| crystal | space group | system | theory | remark | result |
|---|---|---|---|---|---|
| bare Rh(111) | - | ordered monolayer of the thiol C18H38S (R-SH → RS* + ½ H2, R = octadecyl), 4.02 molecules per nm², 1 per cell | rev-vdW-DF2 | this kind of calculation missed its lab check; such tilts were far too large | tail-group tilt (from surface normal) 46 degrees |
| interstitial H near the interface of pseudomorphic Si0.75Ge0.25 on Si(001) | - | 4.1 Å into the Si from interface 1, bonded to 2 Si at charge +1, bonded to 1 Si at charge -1 | DFT-HSE06 | one site in one model; shallow levels aren't counted; its depth differs with its charge | equilibrium charge state with EF = E_VBM of Si0.75Ge0.25 1 e; stable charge state at the CBM of Si0.75Ge0.25 -1 e |
| (0001) face of beta-Si3N4 with a mixed termination of 6.0 Cl and 6.0 NH per square nanometre | - | Mo(CO)6 adsorbed, 1.50 nm² cell | HSE06-D3(BJ)//r²SCAN+rVV10 | not checked against measurements | ΔE_ads for the molecularly adsorbed state (negative = stable) -0.46 eV |
| Ir | #225 | freestanding 0.22-nm-thick (111)-oriented thin film, 1 atomic layer | RPBE on rescaled r²SCAN geometries | not checked against measurements; the relaxation wasn't fully converged | per-atom excess energy E_exc vs. bulk (0 K) 1.817 eV atom⁻¹; energy relative to bulk, normalised to the nominal surface area (T = 0 K) 2.22 J m-2 |
| 4H-SiC | P63mc | V on C's site, 4H polytype, quasi-cubic (k) C site, charge +3, V relaxed off the site, like an interstitial beside a vacancy | DFT-PBEsol | from a small supercell, whose images affect the defect strongly | minimum principal value of the onsite force-constant tensor Φii of the vanadium atom 25.4 eV/Å²; on-site force constant of V along the intermediate principal axis 30.4 eV/Å²; maximum principal value of the onsite force-constant tensor Φii of the vanadium atom 30.4 eV/Å² |
| Si(001)-2x1:H | - | reaction BCl3(g) + H* → BCl2* + HCl(g) (exchange with a surface group; the two bonds swap partners) at a surface Ge atom next to Si, 2.36 nm² cell | r²SCAN+rVV10 | - | d(B–Ge) at the TS (bond formed) 2.22 angstrom; d(Cl–H) at the TS (bond formed) 1.56 angstrom; d(Ge–H) at the TS (bond cleaved) 1.97 angstrom; d(B–Cl) at the TS (bond cleaved) 2.33 angstrom; lower bound on the imaginary frequency of the transition state 651 cm^-1 |
| aqueous In–As hydrolysis (cluster: In(OH)2(H2O)-AsH2, model for: InAs, reagent: H2O, assisting species: NH3) | - | 3 further explicit waters, etchant at 1 mol/L, a path on which the metal first binds the new group | LC-ωPBE-D3(BJ)/SMD//B3LYP-D4 | this method missed its lab check; includes the metal's uptake of water; the metal may hold too few waters | Gibbs energy of the third intermediate relative to the separated reactants (with the bond whole and no new group other than water on the metal, 25 °C) 32.9 kJ/mol; relative Gibbs energy of the post-reaction complex (25 °C, separated reactants as zero) 27.2 kJ mol⁻¹ |
| Cu | #225 | cleavage along a (111) plane doped with Rh at Cu sites, 4.52 Rh per nm² or 1 per 4 primitive cells of the plane, neutral cell, cut between atomic planes 2.06 Å apart | r²SCAN+rVV10 on r²SCAN geometries | the same calculation in r2SCAN missed its lab check | change in relaxed ideal work of fracture per Rh atom (energy at the new surface minus that in the bulk, negative if embrittling) 0.20 eV; relaxed (W_sep − W_sep,pure)/W_sep,pure 3.9 % |
| the reaction Ru(Me-amd)2(CO)2* → Ru(CH3NC(CH2)NCH3)(Me-amd)(CO)2* + H* on Ru(10-11) | - | Me-amd: N,N'-dimethylacetamidinate | harmonic transition-state theory on r²SCAN+rVV10//rev-vdW-DF2 | the same calculation in rev-vdW-DF2 missed its lab check on barriers | log10 of the forward rate coefficient in s⁻¹ at 200 °C 11.7; log10 of the forward rate coefficient in s⁻¹ at 300 °C 12.0; log10 of the forward rate coefficient in s⁻¹ at 400 °C 12.2; log10 of the reverse rate constant in s⁻¹ at 300 °C, per site at unit coverages 5.6; log10 of the probability of reaction per surface impingement from the gas at 300 °C 0.0 |
| bare TiN(100) | - | reaction RuCp2 → C10H9Ru* + H* (by C-H scission, with the H going to the surface's N; RuCp2 = bis(cyclopentadienyl)ruthenium) at a full inhibitor layer of ethanol (bound by EtOH → C2H5O* + ½ H2; 6.7 per nm²), less one molecule per cell,, 1.78 nm² cell | r²SCAN+rVV10 | - | q_Bader of the reacting Ti atom at the transition state 1.89 e; q_Bader of the reacting N atom at the transition state -1.71 e; q_Bader of the reacting C atom at the transition state -0.42 e; q_Bader of the reacting H atom at the transition state 0.40 e |
| non-crystalline In–Ga–Zn oxide with [In]:[Ga]:[Zn] = 1:3:2 | - | Ga atom (bonded to 5 O; 3.63 Å from the defect) at an O vacancy holding one H (charge -1; as H on metal; the missing O was bonded to 1 In, 1 Ga and 1 Zn; nearest metals Zn at 1.5 Å, Ga at 1.6 Å, In at 2.4 Å, Ga at 3.1 Å and Zn at 3.3 Å) | DFT-r2SCAN | not checked against measurements; a learned potential made the glass; the structure isn't a minimum in HSE06; metals trap two of the electrons, and in HSE06 such forms are almost never as stable as charge +1; without the cell's charged background, about 0.2 eV higher per unit of positive charge; with the core hole its sign may differ | initial-state Ga 1s core-level binding energy shift relative to the Ga average in the defect-free film 0.00 eV; change in the atom's initial-state Ga 1s binding energy on introducing the defect 0.04 eV |
| reaction AlH(hfac)* → AlH* + hfac* on Al-terminated θ-CuAl2(001) | - | hfac: hexafluoroacetylacetonate | harmonic transition-state theory on optB88-vdW//rev-vdW-DF2 | the same calculation in rev-vdW-DF2 missed its lab check on barriers; the surface itself rearranges; the barrier may be too low, as DFT didn't follow the whole path; DFT didn't follow the whole path | log10 of the reverse rate constant in s⁻¹ at 300 °C, per site at unit coverages 2.0 |